Within HSE06, a vacancy of Ge next to a vacancy of Si in zinc-blende SiGe (F-43m) (an ordered alloy, charge -1, spin 1/2, about C1 symmetry) (remark: the ground state is unsure; sensitive to the k-mesh) is found to have a N↑ − N↓ summed over all Ge atoms of 0.69 electrons and a N↑ − N↓ summed over all Si atoms of 0.31 electrons.
A complex of Ge on the Si site and Ge on the Si site in low quartz (SiO₂) (charge -1, spin 1/2, about C1 symmetry) was studied in DD-PBE0 on HSE06 geometries (remark: this charge is never the stable one), where its N↑ − N↓ summed over all Ge atoms equals 0.44 electrons, its N↑ − N↓ summed over all O atoms equals 0.54 electrons and its N↑ − N↓ summed over all Si atoms equals 0.01 electrons.
Within HSE06, N on the O site in alpha-quartz GeO₂ (charge 0, spin 1/2, about C1 symmetry) is found to have a N↑ − N↓ summed over all Ge atoms of 0.00 electrons, a N↑ − N↓ summed over all N atoms of 0.92 electrons and a N↑ − N↓ summed over all O atoms of 0.07 electrons.